Relaxed structures from a DFT study of cyclo[CH(SiI)CHCHCHCH] adsorbed on Si-terminated C49-TiSi2(021) (axes a < c < b)

They can include metastable forms and reference structures, such as a clean host or a free molecule. Learned potentials proposed many of the starting structures, and made any amorphous part.

A slab (C5H5ISi61Ti30), relaxed in rev-vdW-DF2 with the first 50 atoms held:
102
Lattice="11.7086 0 0 -1.6479 11.592 0 0 0 25" pbc="T T F"
Si 1.822 2.099 6
Si 10.859 4.418 6
Si 8.188 6.736 6
Si 5.517 9.055 6
Si 2.845 11.373 6
Si 8.806 2.053 6.371
Si 6.135 4.371 6.371
Si 3.464 6.689 6.371
Si 0.793 9.008 6.371
Si 9.83 11.326 6.371
Ti 7.108 0.096 7.026
Ti 4.437 2.414 7.026
Ti 1.766 4.732 7.026
Ti -0.906 7.051 7.026
Ti 8.132 9.369 7.026
Ti 11.299 2.226 7.299
Ti 8.627 4.544 7.299
Ti 5.956 6.863 7.299
Ti 3.285 9.181 7.299
Ti 0.614 11.499 7.299
Si 9.6 0.269 7.954
Si 6.929 2.587 7.954
Si 4.258 4.906 7.954
Si 1.586 7.224 7.954
Si -1.085 9.543 7.954
Si 4.876 0.222 8.325
Si 2.205 2.541 8.325
Si -0.466 4.859 8.325
Si 8.571 7.177 8.325
Si 5.9 9.496 8.325
Si 0.732 0.844 9.162
Si 9.77 3.162 9.162
Si 7.098 5.481 9.162
Si 4.427 7.799 9.162
Si 1.756 10.117 9.162
Si 7.717 0.797 9.533
Si 5.045 3.115 9.533
Si 2.374 5.434 9.533
Si -0.297 7.752 9.533
Si 8.74 10.07 9.533
Ti 3.347 1.158 10.188
Ti 0.676 3.477 10.188
Ti 9.713 5.795 10.188
Ti 7.042 8.114 10.188
Ti 4.371 10.432 10.188
Ti 10.209 0.97 10.46
Ti 7.538 3.289 10.46
Ti 4.866 5.607 10.46
Ti 2.195 7.926 10.46
Ti -0.476 10.244 10.46
Si 5.845 1.35 11.132
Si 3.178 3.648 11.118
Si 0.5 5.979 11.141
Si 9.555 8.282 11.144
Si 6.859 10.619 11.138
Si 1.156 1.332 11.516
Si 10.184 3.636 11.511
Si 7.507 5.92 11.478
Si 4.816 8.277 11.487
Si 2.166 10.597 11.511
Si 8.699 1.94 12.311
Si 0.702 8.889 12.313
Si 9.744 11.23 12.319
Si 6.054 4.272 12.35
Si 3.383 6.589 12.374
Si 3.925 1.811 12.803
Si 1.279 4.14 12.775
Si 7.652 8.8 12.787
Si 4.912 11.149 12.81
Si 10.299 6.451 12.927
Ti 5.905 6.819 13.215
Ti 11.255 2.182 13.341
Ti 8.586 4.47 13.311
Ti 3.232 9.146 13.32
Ti 0.568 11.442 13.332
Ti 3.806 4.324 13.549
Ti 6.433 2.099 13.622
Ti 1.135 6.675 13.622
Ti 10.182 9.03 13.579
Ti 7.504 11.346 13.595
Si 2.131 2.449 14.347
Si 8.325 7.004 14.272
Si 5.851 9.438 14.254
Si 4.777 0.144 14.374
Si -0.474 4.691 14.351
Si 8.864 2.162 14.623
Si 0.892 9.089 14.629
Si 9.921 11.425 14.633
Si 3.583 6.623 14.747
Si 6.137 4.544 14.781
Si 5.34 7.801 15.84
C 8.195 7.086 16.245
C 6.625 5.258 16.596
H 8.6 8.027 16.639
C 8.903 5.839 16.678
C 6.739 6.8 16.705
H 9.988 5.768 16.768
C 8.026 4.824 16.869
H 8.296 3.803 17.142
H 5.864 4.83 17.267
I 4.115 9.01 17.687
H 6.683 7.064 17.78

A slab (C5H5ISi61Ti30), relaxed in rev-vdW-DF2 with the first 50 atoms held:
102
Lattice="11.7086 0 0 -1.6479 11.592 0 0 0 25" pbc="T T F"
Si 1.822 2.099 6
Si 10.859 4.418 6
Si 8.188 6.736 6
Si 5.517 9.055 6
Si 2.845 11.373 6
Si 8.806 2.053 6.371
Si 6.135 4.371 6.371
Si 3.464 6.689 6.371
Si 0.793 9.008 6.371
Si 9.83 11.326 6.371
Ti 7.108 0.096 7.026
Ti 4.437 2.414 7.026
Ti 1.766 4.732 7.026
Ti -0.906 7.051 7.026
Ti 8.132 9.369 7.026
Ti 11.299 2.226 7.299
Ti 8.627 4.544 7.299
Ti 5.956 6.863 7.299
Ti 3.285 9.181 7.299
Ti 0.614 11.499 7.299
Si 9.6 0.269 7.954
Si 6.929 2.587 7.954
Si 4.258 4.906 7.954
Si 1.586 7.224 7.954
Si -1.085 9.543 7.954
Si 4.876 0.222 8.325
Si 2.205 2.541 8.325
Si -0.466 4.859 8.325
Si 8.571 7.177 8.325
Si 5.9 9.496 8.325
Si 0.732 0.844 9.162
Si 9.77 3.162 9.162
Si 7.098 5.481 9.162
Si 4.427 7.799 9.162
Si 1.756 10.117 9.162
Si 7.717 0.797 9.533
Si 5.045 3.115 9.533
Si 2.374 5.434 9.533
Si -0.297 7.752 9.533
Si 8.74 10.07 9.533
Ti 3.347 1.158 10.188
Ti 0.676 3.477 10.188
Ti 9.713 5.795 10.188
Ti 7.042 8.114 10.188
Ti 4.371 10.432 10.188
Ti 10.209 0.97 10.46
Ti 7.538 3.289 10.46
Ti 4.866 5.607 10.46
Ti 2.195 7.926 10.46
Ti -0.476 10.244 10.46
Si 5.845 1.337 11.135
Si 3.168 3.651 11.13
Si 0.483 5.979 11.144
Si 9.575 8.279 11.125
Si 6.859 10.631 11.118
Si 1.165 1.334 11.519
Si 10.178 3.647 11.52
Si 7.501 5.922 11.483
Si 4.792 8.246 11.477
Si 2.174 10.592 11.515
Si 8.709 1.947 12.323
Si 6.032 4.243 12.319
Si 0.718 8.9 12.312
Si 9.76 11.232 12.316
Si 3.344 6.596 12.39
Si 7.69 8.795 12.705
Si 3.932 1.817 12.803
Si 1.246 4.136 12.801
Si 4.961 11.143 12.848
Si 10.265 6.477 12.931
Ti 5.873 6.777 13.221
Ti 11.251 2.171 13.333
Ti 8.561 4.495 13.366
Ti 3.284 9.149 13.399
Ti 0.588 11.442 13.353
Ti 6.458 2.057 13.629
Ti 3.779 4.346 13.584
Ti 1.084 6.671 13.584
Ti 10.2 9.04 13.559
Ti 7.525 11.337 13.551
Si 5.871 9.253 14.172
Si 2.136 2.434 14.348
Si 8.263 7.099 14.325
Si 4.765 0.151 14.393
Si -0.553 4.729 14.367
Si 8.89 2.147 14.635
Si 6.196 4.509 14.638
Si 9.933 11.424 14.635
Si 0.921 9.069 14.651
Si 3.507 6.632 14.78
Si 3.836 8.688 15.884
C 6.702 9.126 15.947
C 7.778 7.986 16.065
H 7.136 10.091 16.256
H 8.72 8.374 16.492
C 5.522 8.728 16.884
C 7.127 6.994 16.977
H 7.609 6.053 17.251
C 5.918 7.39 17.414
I 2.091 8.979 17.73
H 5.359 9.467 17.689
H 5.278 6.814 18.085

A slab (C5H5ISi61Ti30), relaxed in rev-vdW-DF2 with the first 50 atoms held:
102
Lattice="11.7086 0 0 -1.6479 11.592 0 0 0 25" pbc="T T F"
Si 1.822 2.099 6
Si 10.859 4.418 6
Si 8.188 6.736 6
Si 5.517 9.055 6
Si 2.845 11.373 6
Si 8.806 2.053 6.371
Si 6.135 4.371 6.371
Si 3.464 6.689 6.371
Si 0.793 9.008 6.371
Si 9.83 11.326 6.371
Ti 7.108 0.096 7.026
Ti 4.437 2.414 7.026
Ti 1.766 4.732 7.026
Ti -0.906 7.051 7.026
Ti 8.132 9.369 7.026
Ti 11.299 2.226 7.299
Ti 8.627 4.544 7.299
Ti 5.956 6.863 7.299
Ti 3.285 9.181 7.299
Ti 0.614 11.499 7.299
Si 9.6 0.269 7.954
Si 6.929 2.587 7.954
Si 4.258 4.906 7.954
Si 1.586 7.224 7.954
Si -1.085 9.543 7.954
Si 4.876 0.222 8.325
Si 2.205 2.541 8.325
Si -0.466 4.859 8.325
Si 8.571 7.177 8.325
Si 5.9 9.496 8.325
Si 0.732 0.844 9.162
Si 9.77 3.162 9.162
Si 7.098 5.481 9.162
Si 4.427 7.799 9.162
Si 1.756 10.117 9.162
Si 7.717 0.797 9.533
Si 5.045 3.115 9.533
Si 2.374 5.434 9.533
Si -0.297 7.752 9.533
Si 8.74 10.07 9.533
Ti 3.347 1.158 10.188
Ti 0.676 3.477 10.188
Ti 9.713 5.795 10.188
Ti 7.042 8.114 10.188
Ti 4.371 10.432 10.188
Ti 10.209 0.97 10.46
Ti 7.538 3.289 10.46
Ti 4.866 5.607 10.46
Ti 2.195 7.926 10.46
Ti -0.476 10.244 10.46
Si 5.852 1.329 11.144
Si 3.172 3.655 11.136
Si 0.492 5.981 11.144
Si 9.544 8.292 11.153
Si 6.866 10.616 11.153
Si 1.158 1.334 11.496
Si 10.183 3.63 11.494
Si 7.495 5.904 11.467
Si 4.791 8.252 11.467
Si 2.161 10.592 11.494
Si 8.71 1.924 12.311
Si 0.679 8.894 12.311
Si 9.755 11.239 12.31
Si 6.018 4.239 12.352
Si 3.35 6.555 12.353
Si 3.94 1.834 12.806
Si 1.262 4.159 12.806
Si 10.28 6.476 12.913
Si 7.613 8.771 12.856
Si 4.965 11.089 12.913
Ti 5.879 6.774 13.193
Ti 11.266 2.198 13.305
Ti 8.61 4.459 13.304
Ti 3.203 9.151 13.304
Ti 0.59 11.463 13.305
Ti 6.474 2.038 13.62
Ti 3.784 4.36 13.588
Ti 1.107 6.696 13.62
Ti 10.156 9.058 13.591
Ti 7.538 11.329 13.591
Si 2.131 2.456 14.347
Si 8.296 6.913 14.299
Si 5.677 9.187 14.3
Si 4.766 0.151 14.368
Si -0.521 4.74 14.368
Si 8.922 2.141 14.62
Si 0.864 9.134 14.621
Si 9.998 11.52 14.603
Si 6.357 4.442 14.696
Si 3.503 6.919 14.696
Si 5.429 6.254 15.898
C 8.091 7.458 16.205
C 6.246 9.06 16.205
C 8.587 8.858 16.342
C 7.564 9.747 16.343
H 9.651 9.113 16.403
H 7.667 10.836 16.404
C 6.597 7.6 16.614
H 8.636 6.71 16.801
H 5.429 9.495 16.802
H 6.538 7.533 17.718
I 4.409 5.077 17.867

A slab (C5H5ISi61Ti30), relaxed in rev-vdW-DF2 with the first 50 atoms held:
102
Lattice="11.7086 0 0 -1.6479 11.592 0 0 0 25" pbc="T T F"
Si 1.822 2.099 6
Si 10.859 4.418 6
Si 8.188 6.736 6
Si 5.517 9.055 6
Si 2.845 11.373 6
Si 8.806 2.053 6.371
Si 6.135 4.371 6.371
Si 3.464 6.689 6.371
Si 0.793 9.008 6.371
Si 9.83 11.326 6.371
Ti 7.108 0.096 7.026
Ti 4.437 2.414 7.026
Ti 1.766 4.732 7.026
Ti -0.906 7.051 7.026
Ti 8.132 9.369 7.026
Ti 11.299 2.226 7.299
Ti 8.627 4.544 7.299
Ti 5.956 6.863 7.299
Ti 3.285 9.181 7.299
Ti 0.614 11.499 7.299
Si 9.6 0.269 7.954
Si 6.929 2.587 7.954
Si 4.258 4.906 7.954
Si 1.586 7.224 7.954
Si -1.085 9.543 7.954
Si 4.876 0.222 8.325
Si 2.205 2.541 8.325
Si -0.466 4.859 8.325
Si 8.571 7.177 8.325
Si 5.9 9.496 8.325
Si 0.732 0.844 9.162
Si 9.77 3.162 9.162
Si 7.098 5.481 9.162
Si 4.427 7.799 9.162
Si 1.756 10.117 9.162
Si 7.717 0.797 9.533
Si 5.045 3.115 9.533
Si 2.374 5.434 9.533
Si -0.297 7.752 9.533
Si 8.74 10.07 9.533
Ti 3.347 1.158 10.188
Ti 0.676 3.477 10.188
Ti 9.713 5.795 10.188
Ti 7.042 8.114 10.188
Ti 4.371 10.432 10.188
Ti 10.209 0.97 10.46
Ti 7.538 3.289 10.46
Ti 4.866 5.607 10.46
Ti 2.195 7.926 10.46
Ti -0.476 10.244 10.46
Si 9.52 8.284 11.037
Si 5.843 1.331 11.141
Si 3.178 3.655 11.133
Si 0.513 5.983 11.139
Si 6.866 10.614 11.132
Si 1.148 1.333 11.509
Si 10.146 3.588 11.502
Si 7.479 5.935 11.501
Si 4.828 8.27 11.517
Si 2.194 10.6 11.518
Si 8.69 1.907 12.33
Si 6.018 4.251 12.33
Si 3.354 6.578 12.333
Si 0.747 8.904 12.319
Si 9.738 11.255 12.322
Si 3.928 1.827 12.824
Si 1.298 4.147 12.817
Si 10.265 6.513 12.778
Si 7.635 8.777 12.799
Si 4.955 11.095 12.813
Ti 8.547 4.483 13.347
Ti 10.2 9.048 13.343
Ti 0.585 11.472 13.279
Ti 11.268 2.125 13.361
Ti 5.894 6.82 13.355
Ti 3.234 9.131 13.367
Ti 6.458 2.041 13.618
Ti 3.784 4.369 13.618
Ti 1.093 6.72 13.618
Ti 7.511 11.3 13.591
Si 11.023 4.616 14.129
Si 4.791 0.096 14.343
Si 2.095 2.422 14.351
Si 8.42 7.04 14.4
Si 5.833 9.407 14.359
Si 3.555 6.795 14.647
Si 8.892 2.114 14.653
Si 6.205 4.457 14.651
Si 0.767 9.211 14.755
Si 9.979 11.225 14.78
Si 9.95 8.5 15.606
I 0.102 5.856 16.305
C 0.551 9.537 16.742
C -1.348 11.046 16.761
C -0.981 9.554 17.014
C 1.558 0.168 17.114
C 0.97 10.923 17.093
H 2.011 11.214 17.234
H 1.606 1.245 17.279
H 1.089 8.728 17.258
H 9.449 11.376 17.281
H -1.212 9.254 18.049
